Computed values

Task: estimate the MACE-MPA-0 (machine-learned potential) result for GaPt2Sc3 [Immm, no. 71].
Answer: mean atomic volume 19.0 Å^3/atom

Q: What does SCAN give for TiZrTaSe6 [P3m1] (-0.75% biaxial strain in the (0001) plane)?
A: The electronic density of states near the Fermi level (within about 0.2 eV) is 0.361 states/eV per atom.

Task: estimate the LDA result for Cl3Cs2ISn [I4mm, no. 107] (remark: doubtful).
Answer: average electronic part of the relative permittivity 4.279, orientationally averaged refractive index in the long-wavelength limit 2.068 and lowest optical-branch frequency at the BZ center (negative for an imaginary mode) 20.09 cm⁻¹

Task: estimate the r²SCAN result for Ba2FeO3 [Immm].
Answer: electronic density of states near the Fermi level (within about 0.2 eV) 0.111 states/eV per atom, spin polarisation in the vicinity of the Fermi level 60.78 % and max. atomic spin moment ms 3.468 Bohr magnetons

Task: estimate the mBJ result for Al2InN4Sc [P2/m, no. 10] (remark: doubtful).
Answer: hole effective mass mh* harmonically averaged over directions 0.643 m0

Task: estimate the r²SCAN result for CdMgSeTe [I212121, no. 24].
Answer: εs 8.6

Q: What does PET-MAD-S 1.6 (machine-learned potential) give for aluminum nitride (+1.12% shear, axes [0001] and [11-20])?
A: The E(ε) − E(0) is 0.478 meV/atom and the τ is 1.315 GPa.

Q: What does evGW@r²SCAN give for Au2S3Si [Cc, no. 9] (at the lattice parameters of Au2GeS3)?
A: The computed Eg (direct) is 2.006 eV.

Q: What does HSE06 give for CrSi2-type tantalum digermanide (under 20 GPa)?
A: The lowest optical-branch frequency at the BZ center (negative for an imaginary mode) is 77.73 cm⁻¹.

Task: estimate the GGA-PBEsol result for infinite-layer CuO2Sr [P4/mmm, no. 123] (+1.6% (001) biaxial strain, out-of-plane dimension fixed).
Answer: electronic density of states near the Fermi level (within about 0.2 eV) 0.189 states/eV per atom, mean Fermi velocity ⟨vF⟩ 6.500 10⁵ m/s, E(ε) − E(0) 7.383 meV/atom and mean in-plane stress σ∥ (positive = tensile) 5.780 GPa

Task: estimate the Stillinger-Weber (force field) result for Cd3HgTe4 [R3m] (at 2 GPa).
Answer: lowest optical-branch frequency at the BZ center (negative for an imaginary mode) 31.69 cm⁻¹

Task: estimate the HSE06 result for Mg2Sb3As [C2].
Answer: lattice parameter along the a axis 9.520 Å, unit-cell parameter b 8.680 Å, c-axis lattice parameter 4.900 Å, density 4.642 g/cm3, average nearest-neighbor distance ⟨dNN⟩ 2.688 Å and conventional unit cell angle β 120.3 deg

Task: estimate the HSE06 result for hexagonal-diamond Ge [P63/mmc] (+3% shear strain between [0001] and [11-20]).
Answer: computed Eg (direct) 0.266 eV

Q: What does r²SCAN give for MgHg3Te4 [P-43m]?
A: The G_Hill is 13.73 GPa, the E_VRH is 36.91 GPa, the second-order elastic constant C11 is 50.07 GPa, the second-order elastic constant C12 is 33.99 GPa and the second-order elastic constant C44 is 19.66 GPa.

Task: estimate the LDA result for SiGe7 [P-4m2].
Answer: lowest optical-branch frequency at the BZ center (negative for an imaginary mode) 67.73 cm⁻¹

Task: estimate the r²SCAN result for Fe2ILiO6 [R3, no. 146].
Answer: hole effective mass mh* harmonically averaged over directions 1.405 m0 and max. atomic spin moment ms 3.899 Bohr magnetons

Q: What does GGA-PBEsol give for Ti3Mn2Fe [P4/mmm]?
A: The electronic density of states near the Fermi level (within about 0.4 eV) is 0.912 states/eV per atom, the spin polarisation in the vicinity of the Fermi level is -27.97 % and the max. atomic spin moment ms is 0.700 Bohr magnetons.

Task: estimate the HSE06 result for NP3Pt2 [P21, no. 4] (-1.5% uniaxial strain parallel to [010]).
Answer: computed band-gap energy 0.74 eV

Task: estimate the GGA-PBEsol result for B4YZr [P6/mmm, no. 191].
Answer: electronic density of states near the Fermi level (within about 0.2 eV) 0.236 states/eV per atom, G_Hill 202.3 GPa, E_VRH 458.3 GPa, second-order elastic constant C11 489.6 GPa, second-order elastic constant C12 45.74 GPa and second-order elastic constant C13 102.7 GPa

Task: estimate the PET-MAD-S 1.6 (machine-learned potential) result for CaNSnY2 [P4/mmm, no. 123] (remark: without LO-TO splitting).
Answer: top zone-centre optical mode 390 cm⁻¹

Q: What does r²SCAN give for AlAs3Ga3P [Amm2, no. 38]?
A: The mean atomic volume is 22.1 Å^3/atom.

Task: estimate the CHGNet 0.3.0 (machine-learned potential) result for Ta2Co3Cu [R-3m] (+6.75% shear strain between [0001] and [1-100]) (remark: without LO-TO splitting).
Answer: top zone-centre optical mode 304 cm⁻¹

Task: estimate the optPBE-vdW result for Cd2Cl4I2Mn [C2/m, no. 12].
Answer: E_f -1.13 eV/atom

Task: estimate the WC result for CaSe4SiTl2 [I-42m, no. 121].
Answer: computed Eg (direct) 0.908 eV